DFT results

amorphous multicomponent oxide with In, Ga and Zn cations in a mole ratio of 5:1:3, O atom (bonded to 4 In; 3.53 Å from the defect) at an O vacancy (charge 0; the missing O was bonded to 2 In and 2 Zn; nearest metals Zn at 1.7 Å, Zn at 1.8 Å, In at 2.4 Å, In at 2.7 Å and Zn at 2.7 Å) | LAK on r2SCAN geometries (remark: such values missed their lab check; a learned potential made the glass) | ¹⁷O quadrupolar coupling constant C_Q -1.14 MHz
a Si vacancy with added 3 H near the interface of SiO2 on the polar faces of 4H-SiC, 3.2 Å into the 4H-SiC from interface 1, the Si face, (0001), of 4H-SiC against SiO2 | r2SCAN (remark: one site in one model; not checked against measurements) | binding energy (positive if bound) relative to 3 separate atoms of interstitial H 7.0 Å into the 4H-SiC (Fermi level at mid-gap of 4H-SiC) 12.08 eV | binding energy (positive if bound) relative to 3 separate atoms of interstitial H 7.0 Å into the 4H-SiC (Fermi level at the CBM of 4H-SiC) 7.63 eV
B_i at the Σ5 (210)[001] STGB in NiAl (CsCl type), 1.36 solute atoms per nm² | LAK + Landauer transport (remark: the same calculation in r2SCAN missed its lab check on pure metals' clean boundaries; may not be converged) | solute-induced increase in specific grain boundary resistance 0.004 fΩ m² | AR 0.855 fΩ m² | average electron reflection coefficient 46.4 % | Landauer conductance divided by cross-sectional area 0.5431 ×10¹⁵ S/m²
Co(0001) (clean surface), ordered monolayer of the phosphonic acid C6H7O3P (R-PO(OH)2 → RPO3* + H2, R = phenyl), 3.81 molecules per nm², 2 per cell | BEEF-vdW on rev-vdW-DF2 geometries (remark: not checked against measurements) | average reaction energy per adsorbate (uncoated surface and gas as reference, negative = favourable) -1.09 eV | work function of the unfunctionalized surface 5.14 eV
OH-terminated α-cristobalite SiO₂(101), 4.9 single SiOH/nm², reaction O-InMe2* + H2O → O-InMe(OH)* + CH4 (co-reactant's ligand exchange; following O-H* + InMe3 → O-InMe2* + CH4; the grafted In is bonded to one O and one OH of the surface), 1.63 nm² cell | transition-state theory on rev-vdW-DF2//r2SCAN+rVV10 (remark: r2SCAN+rVV10 missed its lab check on barriers) | log k (base 10, s⁻¹) referenced to the adsorbed state, T = 300 °C 4.3 | log k (base 10, s⁻¹) referenced to the adsorbed state, T = 400 °C 5.7
reactant-side complex (gas-phase insertion, SiHCl₃ + SiH₂ → SiH₃SiCl₃), singlet | ωB97M-V//ωB97X-D3(BJ) (remark: not checked against measurements) | 298 K enthalpy referenced to the isolated reactants -29.2 kJ/mol
m-HfO₂, Li substitutional on Hf | DD-RSH-CAM | nearest-neighbour Li–O distance, charge state +1 1.89 Å | Li dopant offset from the lattice site at q = +1 0.79 Å | nearest-neighbour Li–O distance, charge state 0 1.89 Å | Li dopant offset from the lattice site at q = 0 0.59 Å | nearest-neighbour Li–O distance, charge state -1 1.92 Å | Li dopant offset from the lattice site at q = -1 0.37 Å
electron-induced loss of a singly charged chlorine cation from gas-phase MoCl₂(CO)₃ leaving neutral MoCl(CO)₃ and 2 free electrons | ωB97M-V//ωB97X-D3(BJ) (remark: not checked against measurements; a ground state's spin is unsure) | 0 K thermochemical threshold energy 16.06 eV